Simulation summary

| compound | symmetry | method | remark | result |
|---|---|---|---|---|
| orthorhombic Ag4 Au8 Ga1 | Pmm2 | r²SCAN | - | Ag 4d orbital occupancy per atom 9.9; silver 4d band centre (filled states only, Fermi level at zero) -4.52 eV; Au 5d orbital occupancy per atom 9.7; gold 5d band centre (filled states only, Fermi level at zero) -4.44 eV; Ga 4s orbital occupancy per atom 1.5; gallium 4s band centre (filled states only, Fermi level at zero) -6.26 eV |
| rhombohedral Rh2 Sc4 Zn1 | R-3m | r²SCAN | - | ⟨V_Bader⟩(Sc) 12.1 Å³; ⟨V_Bader⟩(Rh) 32.5 Å³; ⟨V_Bader⟩(Zn) 19.7 Å³ |
| trigonal dicobalt nitride (Co2N) | P-31m | r²SCAN | - | net spin moment 0.00 Bohr magnetons per atom |
| Cd(N2H5)2(SO4)2 | P-1 | r2SCAN+rVV10 shifted to the HSE06 gap | - | n (λ = 589 nm, E at 26° to c) 1.62; principal refractive index at 589 nm (45° from a) 1.63; refractive index at 589 nm in a direction 43° from the b axis 1.63 |
| orthorhombic Ac1 Rh2 Si1 | Cmcm | r²SCAN | - | average volume per atom 19.8 Å^3/atom |
| tetragonal Al1 Ba2 Si3 Zn4 | P-4m2 | r²SCAN | metallic, and in good metals electrons carry most of the heat | Pugh's ratio B/G 1.64; longitudinal wave speed cL 4.73 km/s; transverse elastic wave velocity vt 2.75 km/s; Debye-averaged speed of sound 3.05 km/s; Debye temperature 330 K; lower limit of lattice thermal conductivity 0.75 W/(m·K) |
| tetragonal F1 K5 O16 Pr4 Si4 | I-4 | r²SCAN | - | average Bader charge of K 0.84 e; average Bader charge of Pr 2.29 e; average Bader charge of Si 3.29 e; average Bader charge of O -1.60 e; average Bader charge of F -0.86 e |
| tetragonal Ga1 Ge4 S40 V20 | I-4 | r²SCAN | - | in-plane (ab) hole effective mass 31 m_0; hole effective mass along c 9.5 m_0 |
| rhombohedral calcium ruthenium trioxide (CaRuO3) | R-3c | r²SCAN | - | shortest Ru–O distance 1.98 angstrom; shortest Ca–O distance 2.29 angstrom |
| tetragonal ordered Mg7In0.5Al0.5 | P4/mmm | r²SCAN | - | In 5s orbital occupancy per atom 1.7; indium 5s band centre (filled states only, Fermi level at zero) -5.71 eV; In 5p orbital occupancy per atom 3.7; indium 5p band centre (filled states only, Fermi level at zero) -2.59 eV; Al 3p orbital occupancy per atom 3.6; aluminum 3p band centre (filled states only, Fermi level at zero) -2.42 eV |
| orthorhombic Si1 Ti1 W1 | Pnma | r²SCAN | - | electric field gradient Vzz at Ti 2.13 ×10²¹ V/m²; asymmetry parameter of the electric field gradient at Ti 0.29; Ti NQCC (absolute value) 12.7 MHz; max. NQR freq. (Ti) 2.71 MHz; electric field gradient Vzz at W -18.6 ×10²¹ V/m²; asymmetry parameter of the electric field gradient at W 0.29 |
| rhombohedral Cl3 Li1 Mn1 | R-3 | r2SCAN+U | - | electron DOS mass mde 9.7 m_0; effective density of states at the conduction band edge at room temperature 7.5e+20 cm⁻³; energy separation to the next conduction band of the same spin 0.00 eV; hole eff. mass 5.3 m_0; density-of-states mass md* for holes 9.6 m_0; effective density of states in the valence band at room temperature 7.5e+20 cm⁻³ |